Simulation summary

r2SCAN+rVV10 run on clean (0001) facet of Ru, reaction HfCp(NMe2)3 → Hf(C5H5)(NMe2)2* + NMe2* (HfCp(NMe2)3 = (cyclopentadienyl)tris(dimethylamido)hafnium) at a full inhibitor layer of benzaldehyde (bound by benzaldehyde → C7H5O* + ½ H2; 2.5 per nm²), less one molecule per cell,, cell footprint 1.57 nm² finished: length of the reacting Hf–N bond in the transition-state structure = 3.14 Å, length of the reacting N–Ru bond in the transition-state structure = 2.16 Å
r2SCAN+rVV10 run on clean (110) facet of W, reaction HfCp(NMe2)3 → Hf(C5H5)(NMe2)2* + NMe2* (HfCp(NMe2)3 = (cyclopentadienyl)tris(dimethylamido)hafnium) at a full inhibitor layer of bis(dimethylamino)dimethylsilane (bound by SiMe2(NMe2)2 → SiC4H12N* + C2H6N*; 1.3 per nm²), cell footprint 1.48 nm² (remark: an unconfirmed saddle; the inhibitors move aside, over an unknown barrier) finished: length of the reacting Hf–N bond in the transition-state structure = 3.16 Å, length of the reacting N–W bond in the transition-state structure = 2.32 Å
r2SCAN+rVV10 run on a-Si3N4 slab terminated by NH2 (4.3 nm⁻²) and NH (4.3 nm⁻²), reaction N-H* + HfCl4 → N-HfCl3* + HCl at a full inhibitor layer of acetic acid (bound by AcOH + NH2* → C2H3O2* + NH3; 4.3 per nm²), cell footprint 1.16 nm² (remark: one patch of a glass that a learned potential made; the slab has a lower form) finished: length of the reacting Hf–N bond in the transition-state structure = 2.13 Å, reacting N-H distance at the transition state (shorter of two) = 1.44 Å, max of the two reacting N-H distances at the TS = 5.73 Å, length of the reacting Hf–Cl bond in the transition-state structure = 3.83 Å, length of the reacting H–Cl bond in the transition-state structure = 1.46 Å